First-principles data

At the r2SCAN level, Ba₂ZnPtO₆ (Fm3̄m) shows a nearest neighbours (Pt–O) of 1.96 Å, a nearest neighbours (Zn–O) of 2.09 Å and a nearest neighbours (Ba–O) of 2.86 Å.
At the r2SCAN level, ScAu2 (I4/mmm) shows a nearest neighbours (Au–Au) of 2.86 Å and a nearest neighbours (Sc–Au) of 2.88 Å.
According to r²SCAN+rVV10, C₄H₁₈Cl₃GdN₆O₈ (C2/c) has a nearest neighbours (O–H) of 0.98 Å, a nearest neighbours (N–H) of 1.01 Å, a nearest neighbours (C–O) of 1.25 Å, a nearest neighbours (H–Cl) of 2.07 Å and a nearest neighbours (Gd–O) of 2.35 Å.
According to r2SCAN, Y₂Sc₂CBi₂ (I4/mmm) has a nearest neighbours (Sc–C) of 2.27 Å, a nearest neighbours (Y–C) of 2.51 Å and a nearest neighbours (Sc–Bi) of 3.19 Å.
At the r2SCAN level, KSb3O4Br2 (Amm2) shows a nearest neighbours (Sb–O) of 2.10 Å, a nearest neighbours (K–O) of 2.75 Å and a nearest neighbours (K–Br) of 3.18 Å.
At the r2SCAN level, Ca₈NiAu₂ (C2/m) shows a nearest neighbours (Ca–Ni) of 2.72 Å and a nearest neighbours (Ca–Au) of 2.96 Å.
According to r2SCAN, Sc₄CuC₂ (Cmcm) has a nearest neighbours (Sc–C) of 2.27 Å and a nearest neighbours (Sc–Cu) of 2.67 Å.
According to r2SCAN, CuFeCrTe₄ (P4₁22) has a nearest neighbours (Cu–Te) of 2.55 Å, a nearest neighbours (Fe–Te) of 2.67 Å and a nearest neighbours (Cr–Te) of 2.72 Å.
According to r²SCAN+rVV10, C22H32N2O5 (P1) has a nearest neighbours (H–N) of 1.01 Å, a nearest neighbours (C–H) of 1.08 Å, a nearest neighbours (C–O) of 1.21 Å and a nearest neighbours (C–C) of 1.39 Å.
According to r²SCAN+rVV10, BaAgSb₂ (P4/nmm) has a nearest neighbours (Ag–Sb) of 2.80 Å, a nearest neighbours (Sb–Sb) of 3.15 Å and a nearest neighbours (Ba–Sb) of 3.50 Å.
According to r²SCAN+U, Ag4CuPd3O8 (C2/m) has a nearest neighbours (Pd–O) of 1.98 Å, a nearest neighbours (Ag–O) of 1.99 Å and a nearest neighbours (Cu–O) of 2.01 Å.
At the r2SCAN level, Sc₄Mn₄Si₇ (I4/mmm) shows a nearest neighbours (Si–Si) of 2.37 Å, a nearest neighbours (Mn–Si) of 2.44 Å and a nearest neighbours (Sc–Si) of 2.74 Å.
According to r²SCAN+rVV10, C₁₂H₁₈N₂S₄ (P2₁/c) has a nearest neighbours (C–H) of 1.09 Å, a nearest neighbours (C–N) of 1.26 Å and a nearest neighbours (C–S) of 1.77 Å.
At the r2SCAN level, Cu2HgO (I41/amd) shows a nearest neighbours (Cu–O) of 1.83 Å and a nearest neighbours (Cu–Hg) of 3.18 Å.
According to r2SCAN, Y₁₀Ge₃Sb₃ (P6̄2m) has a nearest neighbours (Y–Ge) of 2.97 Å, a nearest neighbours (Y–Sb) of 3.00 Å and a nearest neighbours (Y–Y) of 3.11 Å.
At the r2SCAN level, Sc₃Ni₂₀B₆ (Fm3̄m) shows a nearest neighbours (Ni–B) of 2.07 Å and a nearest neighbours (Sc–Ni) of 2.48 Å.